Calculated properties

YCaON (#123) by r2SCAN => bulk modulus 143 GPa
MgHfCoRh (F-43m) by r2SCAN => bulk modulus 138 GPa
In$_{2}$BiTe$_{3}$ (#71) by r2SCAN+rVV10 => bulk modulus 44 GPa
Sc$_{2}$SrSe$_{4}$ (#62) by r2SCAN+rVV10 => bulk modulus 65 GPa
HgAs$_{2}$O$_{6}$ (#162) by r2SCAN => bulk modulus 146 GPa
Zn$_{2}$AgSc (#225) by r2SCAN => bulk modulus 96 GPa
AlCaSiH (#156) by r2SCAN => bulk modulus 58 GPa
Pd$_{5}$Zr (#65) by r2SCAN => bulk modulus 180 GPa
Al$_{2}$FeMn (#123) by r2SCAN => bulk modulus 120 GPa
GaPtSc (#189) by r2SCAN => bulk modulus 137 GPa
lithium yttrium molybdate (LiYMo$_{2}$O$_{8}$) (#2) by r2SCAN => bulk modulus 52 GPa
Nb$_{7}$S$_{12}$ (#12) by r2SCAN+rVV10 => bulk modulus 66 GPa